gas-phase negative ion formation via e⁻ + Ge(O)H → GeO⁻ + H by PBE0-D3(BJ)//ωB97X-D3(BJ) (remark: not checked against measurements) -> thermochemical reaction threshold ΔE(0 K) 0.39 eV
monolayer MoS2 with O_S substitutions at a density of 2.9 nm⁻², simulation cell with a 1.40 nm² cross-section parallel to the surface by RPBE//r2SCAN+rVV10 -> surface-modification-induced change in vacuum level relative to the electrostatic potential at the slab center 0.28 eV